First-principles data

According to HSE06@PBE, a (11-20) slab of rhombohedral PbSnSe2 (lead tin selenide) in R-3m (film 8.5 angstroms in thickness) has an E_vac − E_CBM of 3.55 eV.
At the PBEsol+D3 level, a sheet of rhombohedral CdPSe3 in R-3 (2-layer-thick film) shows an E_vac − E_CBM of 4.40 eV.
At the r2SCAN level, the (001) surface of Li2HOI in Pnma (13.2 Å film) shows an E_vac − E_CBM of 1.67 eV.
At the PBE level, a (1 1 0) slab of rock salt AlN (film 12.9 angstroms in thickness) shows an E_vac − E_CBM of 3.41 eV. In the lab, AlN (P63mc) shows an electron affinity of 1.9 eV.
At the PBEsol level, the (100) surface of BaSrHf2O6 in I-42m (8.7 Å film) shows an E_vac − E_CBM of 2.30 eV.
According to HSEsol, a sheet of WTe2 has an E_vac − E_CBM of 3.59 eV.
At the WC level, a (10-10) slab of hexagonal TeZn in P63mc (film 3.8 angstroms in thickness) shows an E_vac − E_CBM of 3.18 eV. When TeZn (F-43m) is measured, the electron affinity is 3.5 eV (300 K).
According to PBE, a (1 0 0) slab of monoclinic HfTiO4 (hafnium titanium oxide) in P21 (film 14.6 angstroms in thickness) has an E_vac − E_CBM of 4.99 eV.
At the HSE06@PBE level, a (11-20) slab of trigonal AlGaAs2 (aluminum gallium arsenide) in P3m1 (film 12.0 angstroms in thickness) shows an E_vac − E_CBM of 3.80 eV.
According to PBEsol, Mn substituting for Fe in a sheet of H2FeO2 (1 in 7) (remark: doubtful: two programs disagree under PBEsol) has an E_vac − E_CBM of 1.57 eV.
According to SCAN, a (0 1 0) slab of monoclinic LiNaSb2Se4 in Cm (film 14.3 angstroms in thickness) has an E_vac − E_CBM of 4.54 eV.
According to PBE0@PBE, a sheet of 1T-HfS2 in P-3m1 (2 layers) has an E_vac − E_CBM of 4.50 eV.
At the LDA level, a (11-20) slab of trigonal GeSi3 in P3m1 (H-terminated 7.7 Å slab) shows an E_vac − E_CBM of 3.30 eV.
At the PBE level, a (1 1 0) slab of tetragonal MgCdO2 (magnesium cadmium oxide) in P4/mmm (film 4.6 angstroms in thickness) shows an E_vac − E_CBM of 3.82 eV.
According to PBEsol, a (11-20) slab of rhombohedral KLuF4 (potassium lutetium fluoride) in R-3m (film 7.8 angstroms in thickness) has an E_vac − E_CBM of 1.32 eV.
According to LDA, a (1 1 0) slab of rock salt CsI (film 8.1 angstroms in thickness) has an E_vac − E_CBM of 2.04 eV. Measurements on CsI (Pm-3m) find an electron affinity of 0.1 eV.
At the LDA level, a (11-20) slab of trigonal MgSSeZn in P3m1 (film 6.1 angstroms in thickness) shows an E_vac − E_CBM of 3.53 eV.
According to rSCAN, a (0 0 1) slab of tetragonal VCr2O6 (vanadium chromium oxide) in P42/mnm (film 4.3 angstroms in thickness) has an E_vac − E_CBM of 4.97 eV.
At the PBE level, a (11-20) slab of trigonal AsGaInP in P3m1 (film 8.1 angstroms in thickness) shows an E_vac − E_CBM of 3.74 eV.
According to LDA, a (1 0 0) slab of O2Ti(B) (film 11.6 angstroms in thickness) (remark: doubtful: the cell's symmetry or starting geometry may have kept it from a lower structure) has an E_vac − E_CBM of 4.79 eV. When TiO2 (rutile, P42/mnm) is measured, the electron affinity is 4 eV (single crystal, vacuum-reduced n-type, derived using Au work function 4.9 eV, Au Schottky barrier height).
According to TPSS, the (001) surface of BiS2 in C2/m (22.0 Å film) has an E_vac − E_CBM of 3.69 eV.
At the HSE06@PBE level, a sheet of orthorhombic AlHO2 in Cmc21 (layer count 1) shows an E_vac − E_CBM of 1.12 eV.
According to PBE, a neutral S vacancy in a sheet of SnS2 (36-atom cell) (remark: doubtful) has an E_vac − E_CBM of 5.16 eV.
At the RPBE level, the (001) surface of monoclinic ZrO2 in P21/c (5.2 Å film) shows an E_vac − E_CBM of 2.68 eV. In the lab, ZrO2 (phase not stated) shows an electron affinity of 2.4 eV.
According to PBEsol, the (110) surface of zinc-blende BeS in F-43m (5.2 Å film) has an E_vac − E_CBM of 4.37 eV.
According to PBE, a (11-20) slab of rhombohedral CdS3Te2Zn4 in R3m (film 4.1 angstroms in thickness) has an E_vac − E_CBM of 3.26 eV.
At the LDA level, a sheet of W2MoS6 in Cm (2 layers) (remark: doubtful) shows an E_vac − E_CBM of 4.25 eV.
According to LDA, the (11-20) surface of VSiC2 in P3m1 (7.8 Å film) has an E_vac − E_CBM of 4.65 eV.
According to PBEsol, a (11-20) slab of rhombohedral Hg2Zn3S5 (mercury zinc sulfide) in R3m (film 5.9 angstroms in thickness) has an E_vac − E_CBM of 4.26 eV.
At the RPBE level, a sheet of Al4PN3 shows an E_vac − E_CBM of 3.18 eV.
According to PBEsol, a (1 0 0) slab of orthorhombic MgZnO2 (magnesium zinc oxide) in Pmn21 (film 9.8 angstroms in thickness) has an E_vac − E_CBM of 3.67 eV.
At the PBEsol level, a (0 0 1) slab of ramsdellite MnO2 in Pnma (film 7.0 angstroms in thickness) (remark: not the ground state) shows an E_vac − E_CBM of 6.05 eV. Experiment gives MnO2 (β, P42/mnm) an electron affinity of 5.29 eV (pyrolytic, high vacuum after heat treatment).